compound	case	method	remark	Al 2p binding energy shift with respect to the pristine bulk [eV]
α-Al2O3	Hf_Al, charge -1, atom: Al with 3 O at 1.81 Å, 2.7 Å from the defect	PBEsol ΔSCF on r²SCAN geometries	such values missed their lab check, which had only other elements	-1.84
AlN	N_i–N_i center, charge -2, atom: Al with 5 N at 1.77 to 2.15 Å, 1.8 Å from the defect	PBEsol ΔSCF on r²SCAN geometries	such values missed their lab check, which had only other elements	-1.72